DFT results

L12 Pt3Ag (Pm-3m, No. 221), under uniaxial strain of -0.5% in the [110] direction; r2SCAN; ⟨vF⟩: 4.351 10⁵ m/s; E(ε) − E(0): 0.225 meV per atom; tension-positive uniaxial stress: -0.927 GPa
hexagonal NiCuIn2 (P-6m2, No. 187); r2SCAN (remark: doubtful); ⟨vF⟩: 5.553 10⁵ m/s
orthorhombic CeGa (Cmcm, No. 63), +2% equibiaxial strain in (001), other strain components zero; PBEsol; ⟨vF⟩: 0.609 10⁵ m/s; DOS spin polarization near EF: 76.47 %; max. atomic spin moment ms: 0.629 Bohr magnetons; E(ε) − E(0): 8.320 meV per atom; mean in-plane stress (negative in compression): 2.584 GPa
rhombohedral TmAgTe2 (R-3m, No. 166); PBEsol; ⟨vF⟩: 0.931 10⁵ m/s; DOS spin polarization near EF: -79.00 %; max. atomic spin moment ms: 1.425 Bohr magnetons
cubic WCu3 (Fm-3m, No. 225), -1.2% biaxial strain parallel to (001); r2SCAN-L; ⟨vF⟩: 3.366 10⁵ m/s; E(ε) − E(0): 0.607 meV per atom; mean in-plane stress (negative in compression): -0.172 GPa
tetragonal TaPdHg2 (P4/mmm, No. 123), cell parameters taken from ZrPdHg2; MS-PBEl (remark: doubtful); ⟨vF⟩: 3.414 10⁵ m/s
tetragonal Au2CuSb (P4/mmm, No. 123), cell parameters taken from Au2CuBi; WC; ⟨vF⟩: 8.757 10⁵ m/s
cubic HfPo (F-43m, No. 216); WC (remark: doubtful); ⟨vF⟩: 2.467 10⁵ m/s